DFT results

Pd2InSb (space group P21/c, monoclinic), (010) face, 9.4 Å thick film
functional: HSE06
vacuum work function: 4.41 eV